DFT results

HSE predicts that a (112̄0) slab of trigonal Li₂ZrF₆ (5.0-Å-thick slab) has a VBM depth below vacuum of 10.2 eV.
rev-vdW-DF2 gives a nanosheet of ε-InSe (2-layer-thick film) a VBM depth below vacuum of 5.8 eV.
vdW-DF2 gives the (110) surface of YAgSnTe3 [P21/m] (7.6 Å film) a VBM depth below vacuum of 5.2 eV.
GGA-PBEsol gives a (112̄0) slab of Cd4 Mg1 S2 Te3 [No. 160] (6.6-Å-thick slab) a VBM depth below vacuum of 5.5 eV.
HISS gives a (101) slab of ordered Rb₂S₀.₅Se₀.₅ [No. 123] (18.0-Å-thick slab) a VBM depth below vacuum of 3.7 eV.
HSE predicts that the (11-20) surface of BaIrPtO6 [P312] (7.9 Å film) has a VBM depth below vacuum of 6.5 eV.
HSE predicts that a (001) slab of Cu2 S3 Zr1 [No. 12] (12.8-Å-thick slab) has a VBM depth below vacuum of 5.3 eV.
GGA-PBEsol gives a (112̄0) slab of Al1 H1 Si1 Sr1 [No. 156] (12.6-Å-thick slab) a VBM depth below vacuum of 4.1 eV.